First-principles data

| Formula | Symmetry | Case | Functional | Nearest-neighbor K-Sb distance (charge state 0) [Å] | Distance of the K atom from the lattice site, charge 0 [Å] | Nearest-neighbor K-Sb distance (charge state -1) [Å] | Distance of the K atom from the lattice site, charge -1 [Å] | Nearest-neighbor K-Sb distance (charge state -2) [Å] | Distance of the K atom from the lattice site, charge -2 [Å] |
|---|---|---|---|---|---|---|---|---|---|
| AlSb | #216 | K$_{\mathrm{Al}}$ center | hybrid DFT (HSE06) | 3.14 | 1.45 | 3.04 | 1.36 | 3.01 | 1.21 |